First-principles data

the aqueous cleavage of the Nb-N bond of NbO(OH)2-NHNbO(OH)2 (a cluster model of the oxidised surface of a nitride of Nb) by H3PO4, 3 further explicit waters, etchant at 1 mol/L, a path on which the metal first binds the new group
functional: ωB97M-V/SMD//B3LYP-D4
remark: this method missed its lab check; includes the metal's uptake of water; the metal may hold too few waters; forms with a further bridge, which can be much lower, were left out
Gibbs energy change ΔG for forming the prereaction complex from the separated reactants at 25 °C: -32.8 kJ/mol
ΔG of TS1 for Nb-O bond formation at 25 °C with respect to the separate reactants: -19.0 kJ/mol
free energy of intermediate 1 (bond not yet cleaved, new ligand other than water bound to the metal) at 25 °C with respect to the separated reactants: -36.7 kJ/mol
ΔG‡(TS2, H transfer) measured from the separated reactants at 25 °C: -33.5 kJ/mol
Gibbs energy of the 2nd intermediate with respect to the infinitely separated reactants at 25 °C (bond retained, new group other than water coordinated to the metal): -87.0 kJ/mol
Gibbs energy of the third activated complex (Nb-O bond forming) minus the summed Gibbs energies of the individual reactants at 25 °C: -68.7 kJ/mol

unsupported 6-cation-layer (001) slab cleaved from ferroelectric o-ZrO<sub>2</sub> (Pca21), polar axis c, with 2 H2O taken up on each face and 1 × (H⁺ taken off on the positive face and H⁺ added on the negative face) per 27 Å² cell
functional: r²SCAN on r²SCAN+rVV10 geometries
remark: not checked against measurements; sensitive to the arrangement of H
E<sub>vac</sub>(P+ face) − E<sub>vac</sub>(P− face): 0.50 eV

4H-carborundum, Re dopant on a Si site, on the hexagonal site of Si, net spin 1 μB at charge 0 and 0 μB at charge -1
functional: HSE06 + one-dimensional multiphonon theory
remark: such values missed their lab check badly, and real capture can be far faster
electron capture cross-section σ<sub>n</sub> at room temperature via direct multiphonon emission, defect charge q = 0 before capture: 6.1e-17 cm²
electron capture cross-section σ<sub>n</sub> at 150 K via direct multiphonon emission, defect charge q = 0 before capture: 6.9e-17 cm²
electron capture cross-section σ<sub>n</sub> at 450 K via direct multiphonon emission, defect charge q = 0 before capture: 6.4e-17 cm²
direct multiphonon electron capture coefficient at room temperature for the defect in charge state 0: 1.2e-09 cm³/s
local Arrhenius activation energy of the electron-capture cross-section σ<sub>n</sub> at about 300 K, trap charge 0 before capture: 0.00 eV

pristine W(110), reaction Ru(EtCp)2 → C14H17Ru* + H* (by C-H scission; Ru(EtCp)2 = bis(ethylcyclopentadienyl)ruthenium), 1.13 nm² cell, gas at 10 Pa
functional: transition-state theory on r²SCAN+rVV10
remark: this method missed its lab check on sticking probabilities; crowded by its periodic images; the adsorbed molecule has a nearly broken bond
log10 of net reaction events per site per second at 150 °C, disregarding competing reactions: 4.2
log10 of net reaction events per site per second at 250 °C, disregarding competing reactions: 4.1
log10 of net reaction events per site per second at 350 °C, disregarding competing reactions: 4.1
log10 of net reaction events per site per second at 450 °C, disregarding competing reactions: 4.1

Al(C<sub>2</sub>H<sub>5</sub>)<sub>3</sub> + AlH<sub>3</sub> → AlH(C<sub>2</sub>H<sub>5</sub>)<sub>2</sub> + AlH<sub>2</sub>(C<sub>2</sub>H<sub>5</sub>) (gas-phase ligand exchange)
functional: ωB97M-V//ωB97X-D3(BJ)
remark: not checked against measurements
ΔH<sub>rxn</sub> at 298 K: 0.2 kJ/mol
Gibbs free energy of the products relative to the reactants at 100 °C and 1 bar: -13.0 kJ/mol
Gibbs free energy of the products relative to the reactants at 200 °C and 1 bar: -17.1 kJ/mol
Gibbs free energy of the products relative to the reactants at 300 °C and 1 bar: -21.2 kJ/mol
Gibbs free energy of the products relative to the reactants at 400 °C and 1 bar: -25.4 kJ/mol

atomically smooth, adsorbate-free Si-terminated MoSi<sub>2</sub>(112) in the C11b structure, cut with its top layer 0.67 Å above the next (Si) layer, primitive surface cell
functional: PBEsol + Boltzmann transport
remark: the same calculation in r2SCAN missed its lab check on pure metals
1 − p, with p the Fuchs specularity parameter (0 for specular reflection): 0.763
resistivity increase due to surface scattering times film thickness, per surface, for thick films, averaged over the direction of current flow: 84.72 μΩ cm nm
Δρ·d per surface, thick-film limit, I ∥ [11-1]: 147.48 μΩ cm nm
Δρ·d per surface, thick-film limit, I ∥ [1-10]: 22.88 μΩ cm nm
unrelaxed 1 − p, with p the Fuchs specularity parameter (0 for specular reflection): 0.764
surface-scattering contribution to the resistivity–thickness product per surface, thick-film limit, for fully diffuse scattering (p = 0): 111.00 μΩ cm nm

monoclinic (P21/c) HfO2 with La on 12.5% of the cation sites and compensating vacancies on 3.12% of the O sites, clamped to the polar phase's (001) plane at 0% biaxial strain, in its own lowest orientation, one quasi-random Hf28La4O62 cell
functional: DFT (LDA)
remark: not checked against measurements
shortest edge length of the pseudo-cubic unit cell: 5.049 Å
intermediate axis length of the pseudocubic unit cell: 5.211 Å
largest pseudocubic lattice parameter: 5.284 Å

an intermediate of the gas-phase oxidative addition RhCl(PF3) + SiH4 → RhH(SiH3)Cl(PF3), triplet, with both the old and the new bonds
functional: ωB97X-D3(BJ)
ΔS(298 K, 1 bar) relative to separated reactants: -132.0 J/(mol K)
internuclear distance R(Rh–H) of the additional bond between the two reactant fragments: 1.90 Å
Rh-H Mayer bond order (extra bond between the reactants): 0.27
net Hirshfeld charge on the first reactant moiety: -0.11 e
integrated spin density on the atoms of reactant 1: 1.77

TaSe3 (P21/m), r2SCAN structure, axes b < a < c
functional: PBEsol + Boltzmann transport with a constant mean free path
remark: the same calculation in r2SCAN missed its lab check; without dispersion, so weakly bound layers or chains may lie too far apart; the mean Hall coefficient's sign depends on the scattering that is assumed; so anisotropic that a polycrystal's value can lie far from the mean
directional mean of the ordinary Hall coefficient for ω<sub>cτ</sub> ≪ 1 at 295 K (R<sub>H</sub> < 0 for electrons): 43.8 ×10⁻¹⁰ m³/C

gas-phase ion-pair formation e⁻ + InMe2(dmp) → InMe2⁻ + dmp⁺ (rearranged) + e⁻, dmp: 3-dimethylaminopropyl
functional: r²SCAN-D4//ωB97X-D3(BJ)
remark: not checked against measurements
thermochemical threshold at 0 K: 6.90 eV

isolated neutral Ni–Xe atom pair, lowest electronic state found, relative to the separate atoms
functional: scalar-relativistic MP2
remark: not checked against measurements
interatomic potential energy U(r) at r = 1.4 Å: 23.03 eV
interatomic potential energy U(r) at r = 2.2 Å: 0.453 eV
interatomic potential energy U(r) at r = 2.4 Å: 0.088 eV
interatomic potential energy U(r) at r = 2.6 Å: -0.040 eV

wurtzite GaN with 2.08% of the anions replaced by As, stress-free, Ga48N47As cell
functional: DFT (LDA)
remark: not checked against measurements
cell length a: 3.169 Å
c-axis lattice parameter: 5.168 Å

zinc-blende AlP (F-43m), Ti on Al's site, charge +1, no free-carrier scattering, 1e20 defects/cm³, 300 K, relaxation-time approximation
functional: PBEsol (partly with r²SCAN force constants) + T-matrix and Boltzmann transport
remark: the same calculation in r2SCAN missed its lab check on dopants that give free carriers; the defect's scattering is probably a little low
cut-off frequency below which phonon modes account for 50% of the lattice heat conduction: 2.1 THz
phonon mean free path (MFP) at which cumulative κ reaches 50% of the total: 260 nm

reaction Mo(N(CH3)2)4* → Mo(N(CH3)2)3* + N(CH3)2* on Mo(110) precovered with 4.6 NH per nm², 1.75 nm² cell
functional: harmonic transition-state theory on rev-vdW-DF2
remark: this method missed its lab check on clean surfaces' barriers; may be too fast, as any rise to the separated fragments isn't counted
base-10 logarithm of the forward reaction rate constant in s⁻¹ at 200 °C: 11.9
base-10 logarithm of the forward reaction rate constant in s⁻¹ at 300 °C: 11.9
base-10 logarithm of the forward reaction rate constant in s⁻¹ at 400 °C: 12.0
base-10 logarithm of the reaction probability per incident gas molecule at 300 °C, if not blocked by the layer: 0.0

α-cristobalite SiO<sub>2</sub>(101) with single silanols (one OH per surface Si) at 4.9 per nm², reaction O-Si(SiCl3)Cl2* + H → O-Si(SiCl3)Cl* + HCl (ligand's removal by a hydrogen atom; following O-H* + Si2Cl6 → O-Si(SiCl3)Cl2* + HCl; the grafted Si is bonded to one O of the surface; SiCl3 = trichlorosilyl), 1.63 nm² cell
functional: HSE06-D3(BJ)//r²SCAN+rVV10
remark: not checked against measurements
energy of adsorption before reaction, with negative values for bound states: -0.01 eV
energy of reaction between isolated reactants and isolated products: 0.26 eV
reaction energy excluding product desorption (separated reactants to adsorbed products): -0.11 eV
ΔE<sub>des</sub> of the gaseous product: 0.37 eV

H adsorbed on clean diamond C(100)-2×1 with unbuckled dimers, 15.8 atoms/nm², reaction 1/2 H2(g) → H(surface), 1.01 nm² cell
functional: rev-vdW-DF2//r²SCAN+rVV10
remark: r2SCAN+rVV10 missed its lab check on metals; r2SCAN+rVV10's magnetism here may be an artefact
average ΔE of reaction over the coverage range from zero to the present coverage: -1.88 eV
average reaction energy from 11.9 per nm² to this coverage: -1.81 eV

reaction Rh(cyclo[CH2CH2CHCHCH2CHCHCH])(acac)* → Rh(acac)* + cyclo[CH2CH2CHCHCH2CHCHCH]* on Rh(211), acac: acetylacetonate
functional: harmonic transition-state theory on r²SCAN+rVV10//rev-vdW-DF2
remark: the same calculation in rev-vdW-DF2 missed its lab check on barriers; the slab's lower magnetic state isn't used
base-10 logarithm of the forward reaction rate constant in s⁻¹ at 200 °C: 7.2
base-10 logarithm of the forward reaction rate constant in s⁻¹ at 300 °C: 8.2
base-10 logarithm of the forward reaction rate constant in s⁻¹ at 400 °C: 8.8
log10 of the backward rate constant in site⁻¹ s⁻¹ at 300 °C and unit coverages: 6.5

Cr-doped m-Hf<sub>0.5</sub>Zr<sub>0.5</sub>O<sub>2</sub> (P21/c), 18.8 cat% Cr, with 4.69% compensating O vacancies, stress-free, one quasi-random Hf13Zr13Cr6O61 cell
functional: r²SCAN+rVV10
remark: the atoms moved further after the cell was relaxed, which leaves some stress
angle between the a and c axes of the monoclinic cell (β): 98.7 degrees
V/N<sub>cation</sub>: 33.82 Å^3
total spin moment of the supercell, FM-initialized: 18 μ_B

platinum monosilicide (No. 62), freestanding nanowire (growth direction [100], diameter 0.45 nm), 6 atoms per repeat, as Pt3Si3
functional: DFT-r2SCAN
remark: partly reconstructed from the ideal cut
mean relative bond-length change Δd/d<sub>0</sub> on relaxing the ideal bulk-truncated structure: -2.1 %
maximum internuclear distance across the wire: 4.5 Å

non-crystalline InGaZnO<sub>4</sub> formed by cooling at 270 kelvin per picosecond, O atom (bonded to 1 In and 2 Ga; 3.33 Å from the defect) at an O vacancy holding one H (charge +1; as H on metal; the missing O was bonded to 1 In and 3 Zn; nearest metals Zn at 1.9 Å, Zn at 2.3 Å, In at 2.6 Å, Zn at 2.9 Å and Ga at 3.2 Å)
functional: HSE06 on r²SCAN geometries
remark: such values missed their lab check; a learned potential made the glass; includes a lasting rearrangement of the glass
electric quadrupole coupling constant C_Q of the O-17 nucleus: 5.13 MHz

an adlayer of atomic I on N/Ti-terminated TiN(100), 1.07 nm² cell
functional: optB88-vdW//rev-vdW-DF2
remark: not checked against measurements
E<sub>form</sub> per adsorbate (mean, 6.5 nm⁻², I2(g) reference): -1.49 eV
E<sub>form</sub> per adsorbate (mean, 7.5 nm⁻², I2(g) reference): -1.37 eV
E<sub>form</sub> per adsorbate (mean, 8.4 nm⁻², I2(g) reference): -1.22 eV

gaseous C9H27PSi3 (SMILES C[Si](C)(C)P([Si](C)(C)C)[Si](C)(C)C), from the crystal with space group P21/c, 4 formula units per primitive cell
functional: rev-vdW-DF2
total dipole moment μ<sub>tot</sub>: 1.15 D
lowest normal-mode frequency (harmonic): 58 cm^-1
average Si–P bond length: 2.266 Å
average Si–C bond length: 1.887 Å

intrinsic fault in the (111) stacking of a random fcc Cu<sub>0.917</sub>Mg<sub>0.083</sub> alloy, without segregation
functional: PBEsol on r²SCAN geometries
remark: the same calculation in r2SCAN missed its lab check
SFE: 26.2 mJ/m²

Cu⁺ formation from Cu(NH<sub>2</sub>)⁺ via NH<sub>2</sub> loss in the gas phase
functional: ωB97M-V//ωB97X-D3(BJ)
remark: not checked against measurements
energy of dissociation at 0 K: 2.39 eV